Calculations on TaSn (space group P213) with r2SCAN yield a modulus of rigidity of 47.3 GPa, a Young's modulus of 129 GPa, a negative ratio of transverse to axial strain of 0.36, a calculated density of 12.5 g/cm^3, a bulk modulus B of 155 GPa and a universal anisotropy index A^U of 0.26.
With r2SCAN+rVV10, we obtain for the 99Ru nuclear gamma resonance (NGR) spectrum of BiRuO$_{5}$ (space group No. 1) a mean IS (vs. metallic Ru) of 0.57 mm/s.
Calculations on CaIr5P2 (space group Immm) with r2SCAN yield a calculated density of 14.2 g/cm^3.
Calculations on Cs$_{4}$HgP$_{2}$S$_{8}$ (space group No. 2) with r2SCAN+SOC yield a r2SCAN band gap with spin-orbit coupling of 2.58 eV.
Calculations on CoCl$_{2}$·6H$_{2}$O (space group No. 12) with r2SCAN+U+rVV10 yield an AFM–PM transition temperature T$_{N}$ of 3.5 K, a MFA critical temperature T$_{c}$ of 5.7 K, a paramagnetic Curie temperature θ$_{p}$ of -5.9 K, an energy width of the spin-wave spectrum of 1.0 meV, a largest spin-wave velocity of 0.80 km s⁻¹ and a minimum spin-wave velocity of 0.19 km s⁻¹. As measured, it has a Néel temperature of 2.3 K (single crystal, heat capacity) and a Curie-Weiss temperature of -2 K.
With r2SCAN+U, we obtain for Ca5Pb9MnSi9O33 (space group P-6) an average Bader charge of Ca of 1.64 e, an average Bader charge of Pb of 1.38 e, an average Bader charge of Mn of 1.58 e, an average Bader charge of Si of 3.30 e and an average Bader charge of O of -1.57 e.
With r2SCAN+rVV10, we obtain for NaAgAl$_{2}$Te$_{4}$ (space group No. 82) an E$_{form}$ of -0.6 eV per atom.
Calculations on Ba$_{2}$ScInSe$_{5}$ (space group No. 36) with r2SCAN+rVV10 shifted to the HSE06 gap yield a refractive index n$_{a}$ at 589 nm of 2.83, an index of refraction for b-polarized light (589 nm) of 2.74 and a refractive index along the c axis at 589 nm of 2.77.